Calculated properties

r2SCAN with HSE06 band edges gives Cl at the S position in Cd3BeS4 [I-42m, #121] (in the growth environment that most promotes this defect) a formation energy with Fermi level at valence band top (charge +1) of -1.36 eV, a formation energy with Fermi level at valence band top (charge 0) of 1.31 eV and a formation energy with Fermi level at valence band top (charge -1) of 4.16 eV. DFT (r2SCAN) gives the (10-12) surface of CaMg2N2 [P-3m1, #164] (N termination above Mg) an outer atoms move out from slab middle (N) of -0.26 Å. DFT (r2SCAN) gives the (101) surface of SrMg4Au [Pmma, #51] (half a layer of Mg termination above Sr) a surface energy of 0.74 J/m². DFT (r2SCAN) predicts that the (101) surface of Zr2Pd2GaBi [I-42d, #122] (half a layer of Pd termination above ZrBi, Pd and ZrGa) has an outer atoms move out from slab middle (Pd) of -0.25 Å. hybrid DFT (HSE06) gives the complex formed by Mg at the Ga position and Sn at the Ga position in α-GaN a binding energy (positive if they attract) (Fermi level at the valence band's top) of 0.35 eV, a binding energy (positive if they attract) (Fermi level at mid-gap) of 0.48 eV, a binding energy (positive if they attract) (Fermi level at the conduction band's bottom) of 0.48 eV and a binding energy (positive if they attract) (between neutral defects) of 3.55 eV. hybrid DFT (HSE06) predicts that As on N's site in wurtzite AlN [P63mc] (remark: As_N can rearrange into a lower defect; another spin is within 0.1 eV) has a net spin moment (charge +2) of 2 μB. r2SCAN+U gives the (110) surface of Ba2MnTeO6 [Fm-3m, #225] (2 O termination above Ba2MnTeO2) a tensile surface stress averaged over directions of 0.7 N/m. r2SCAN+rVV10 predicts that MoSeS [P-3m1] has an exfoliation energy of 22.9 meV/Å², an exfoliation energy of 69 meV/atom, a layer step in vacuum level of 0.74 eV and a layer thickness between outermost nuclei of 3.21 Å. DFT (r2SCAN) gives the (100) surface of CsVO2(SeO3) [P21, #4] (O termination above O and Se, from the bulk band edges) an electron affinity of 3.58 eV. r2SCAN+rVV10 predicts that Ag3SbBr8 [R-3m, #166] has an exfoliation energy of 14.8 meV/Å², an exfoliation energy of 68 meV/atom, a layer states at Fermi level of 0.58 per eV per atom and a layer work function of 6.51 eV. hybrid DFT (HSE06) gives the complex formed by F at the O position and W at the In position in InGaZnO4 [P2/m, #10] (ordered alloy) (remark: F_O–W_In(+4) may not be converged; W_In(+3) may not be converged) a binding energy (positive if they attract) (F_O(+1) + W_In(+3) → F_O–W_In(+4)) of -0.92 eV. DFT (r2SCAN) gives the (100) surface of CuB2S4O16 [P-1] (ending in O over O) a tensile surface stress averaged over directions of 0.2 N/m. r2SCAN with HSE06 band edges gives H at an interstitial site in Rb2In2(Te4O10)(TeO3)2 [P-1, #2] an emission width at 300 K (hole capture at charge 0) of 0.73 eV. DFT (r2SCAN) predicts that the (20-1) surface of Ni2CoSe4 [C2/m, #12] (Se termination above Ni) has a tensile surface stress averaged over directions of 2.0 N/m. r2SCAN with HSE06 band edges gives Y vacancy in CaYAuSe3 [P21/m] (in the growth that favours it most) (remark: further charges may be stable) a formation energy with Fermi level at valence band top (charge -2) of 1.86 eV and a formation energy with Fermi level at valence band top (charge -3) of 2.27 eV. r2SCAN with HSE06 band edges predicts that N at the O position in Mg6ZrO8 [Fm-3m, #225] (growth environment most conducive to this defect, lattice site 8c (0.25, 0.25, 0.25)) (remark: The perfect crystal gains by a distortion that a defect or a carrier set off in another calculation, so it is probably unstable at 0 K, and these numbers are for the undistorted form) has a formation energy with Fermi level at valence band top (charge +1) of 1.55 eV, a formation energy with Fermi level at valence band top (charge 0) of 2.59 eV and a formation energy with Fermi level at valence band top (charge -1) of 4.81 eV. DFT (r2SCAN) gives a dilute Cu solute in TbRhZn [Pnma] (remark: it replaces Rh; with a chemical potential of -1.45 eV for the replaced atom) a heat of solution from its element of -0.19 eV. DFT (r2SCAN) gives a neutral vacant N site in TiNbN2 [P4/mmm, #123] (N-rich growth, Wyckoff site 1b at x = 0, y = 0, z = 0.5) a defect formation energy of 1.72 eV. PBE0 predicts that P on Si's site next to a vacancy of Si in β-Si3N4 [P63/m] (remark: the host may rearrange around P_Si–v_Si(0); P_Si–v_Si can rearrange into a lower defect; v_Si can rearrange into a lower defect) has a binding energy (positive if they attract) (P_Si(+1) + v_Si(-1) → P_Si–v_Si(0)) of 1.57 eV. r2SCAN with HSE06 band edges predicts that Li on Mg's site in Mg3TeO6 [R-3] has a unpaired electrons (charge +2) of 1, a unpaired electrons (charge +1) of 0.00, a unpaired electrons (charge 0) of 1 and a unpaired electrons (charge -1) of 0.00. DFT (r2SCAN) gives the (010) surface of Mo2N [Pmmn] (ending in Mo2N over Mo2N) an outer atoms move out from slab middle (Mo) of -0.10 Å and an outer atoms move out from slab middle (N) of 0.10 Å. DFT (r2SCAN) predicts that the (110) surface of Ba2ZrTaO6 [Fm-3m] (ending in half a plane of O over Ba2ZrTaO2) has a tensile surface stress averaged over directions of -0.6 N/m. DD-RSH-CAM gives a vacant O site in Bi12GeO20 [I23, #197] (8c position, (x, y, z) = (0.1, 0.1, 0.1)) (remark: further charges may be stable) a transition level above valence band (+2/0) of 3.17 eV and a transition level below conduction band (+2/0) of 1.10 eV. hybrid DFT (HSE06) gives the (110) surface of AgCuIn2Te4 [I-4] (ending in CuInTe2 over Te, from the bulk band edges) an ionization potential of 5.33 eV. DFT (r2SCAN) gives migration of the Fe interstitial in bixbyite In2O3 (+2 charge state, unpaired electrons: 4) (remark: this method missed its lab check) a migration barrier (in all three dimensions) of 0.70 eV. DFT (r2SCAN) gives the (10-10) surface of La6NiGa2 [P-62m] (ending in La over Ga) a work function of 2.75 eV. DFT (r2SCAN) predicts that a dilute Si solute in TiPt8 [I4/mmm] (remark: it replaces Ti) has a heat of solution at saturation of 1.01 eV and a change of volume of -2.0 Å³ per solute atom. RPA+ on r2SCAN's orbitals predicts that migration of the As interstitial in zinc-blende CdTe (-1 charge state) (remark: this method missed its lab check) has a migration barrier (in all three dimensions) of 0.55 eV. hybrid DFT (HSE06) predicts that the (20-1) surface of Y2SnTe4 [C2/m] (ending in Te over Y, from the bulk band edges) has an ionization potential of 4.90 eV. DFT (r2SCAN) predicts that the (11-20) surface of CuPt-ordered Ga2AsP [R3m, #160] (Ga2AsP termination above Ga2AsP) has an outer atoms move out from slab middle (Ga) of -0.43 Å, an outer atoms move out from slab middle (As) of 0.32 Å and an outer atoms move out from slab middle (P) of 0.10 Å. r2SCAN with HSE06 band edges gives Se on Zn's site in Zn3BeSe4 [P-43m] (remark: further charges may be stable) an emission width at 300 K (hole capture at charge -2) of 0.44 eV. DFT (r2SCAN) predicts that the (110) surface of bcc Cs (Cs termination above Cs) has a surface energy of 0.07 J/m².